Computed values

HSE06 run on orthorhombic Mo1 Nb1 Ta1 W1 [Cmm2], Mn substitutional on Ta, 1-in-9 replacement finished: density of electronic states g(E) within roughly 0.4 eV on either side of the Fermi level = 0.521 states/eV per atom
LDA (VWN) run on tetragonal Pd1 Pt6 Sn1 [P4/mmm], neutral Sn-on-Pt antisite (next to 4 Pd and 8 Pt), calculated in a cell of 32 atoms finished: density of electronic states g(E) within roughly 0.4 eV on either side of the Fermi level = 0.916 states/eV per atom
HSE06 run on TaCo [P63/mmc] finished: density of electronic states g(E) within roughly 0.4 eV on either side of the Fermi level = 0.851 states/eV per atom
r²SCAN-L run on Hf6Al2N [Fm-3m] finished: density of electronic states g(E) within roughly 0.4 eV on either side of the Fermi level = 0.778 states/eV per atom
SG4 run on orthorhombic Nb1 Ni1 Ti1 [Ima2], neutral vacant Ni site, calculated in a cell of 24 atoms finished: density of electronic states g(E) within roughly 0.4 eV on either side of the Fermi level = 1.184 states/eV per atom
PBEsol run on tetragonal Fe1 Ta1 Ti2 [P4/mmm], neutral Ta-on-Fe antisite, calculated in a cell of 32 atoms finished: density of electronic states g(E) within roughly 0.4 eV on either side of the Fermi level = 0.946 states/eV per atom
r2SCAN run on trigonal B1 C1 Pd6 [P312] finished: density of electronic states g(E) within roughly 0.4 eV on either side of the Fermi level = 0.394 states/eV per atom, modulus of rigidity (Hill average) = 53.31 GPa, E_VRH = 146.3 GPa, ΔH_mix relative to Pd3B (P6322) and Pd3C (P6322) = 0.002 meV/atom, Poisson's ratio (Hill) = 0.372, longitudinal sound velocity vl (polycrystalline) = 5.019 km s⁻¹
MVS run on monoclinic Ag3 Al2 Zn4 [C2/m], neutral vacant Ag site (next to 2 Ag, 3 Al and 7 Zn), calculated in a cell of 36 atoms finished: density of electronic states g(E) within roughly 0.4 eV on either side of the Fermi level = 0.282 states/eV per atom
vdW-DF-cx run on HfTaNi6 [P-6m2] finished: density of electronic states g(E) within roughly 0.4 eV on either side of the Fermi level = 0.466 states/eV per atom
PBEsol run on tetragonal Ba1 F1 P1 Ru1 [P4/nmm] (remark: doubtful) finished: density of electronic states g(E) within roughly 0.4 eV on either side of the Fermi level = 0.308 states/eV per atom
r²SCAN+SOC run on monoclinic Pd2 Sb1 [Cc], Bi substitutional on Sb (9-fold site), 1-in-12 replacement finished: density of electronic states g(E) within roughly 0.4 eV on either side of the Fermi level = 0.293 states/eV per atom
r2SCAN run on La2Au3Zn6 [P31m], neutral Zn vacancy (8-fold site), 33-atom cell finished: density of electronic states g(E) within roughly 0.4 eV on either side of the Fermi level = 0.571 states/eV per atom
vdW-DF run on RhCu2Al4 [Cmmm], neutral Cu-on-Rh antisite, 42-atom cell finished: density of electronic states g(E) within roughly 0.4 eV on either side of the Fermi level = 0.220 states/eV per atom
r2SCAN run on orthorhombic As1 Ni2 Sn1 [Pmmn], Cd substitutional on Sn, 1-in-8 replacement finished: density of electronic states g(E) within roughly 0.4 eV on either side of the Fermi level = 0.506 states/eV per atom
r2SCAN run on HfMoGa6 [P4/mmm], neutral Mo vacancy, 32-atom cell (remark: doubtful: the average over energy may be far from the value at the Fermi level itself, and can even change the other way) finished: density of electronic states g(E) within roughly 0.4 eV on either side of the Fermi level = 0.271 states/eV per atom
MS0 run on L12 MnNi3 [Pm-3m] finished: density of electronic states g(E) within roughly 0.4 eV on either side of the Fermi level = 0.572 states/eV per atom, electron spin polarization in an energy window around EF = -5.10 %, highest spin moment of any atom = 3.612 μB [observed: ordered moment 3.18 μB (Cu3Au type, ordered, for Mn, 298 K, neutron diffraction)]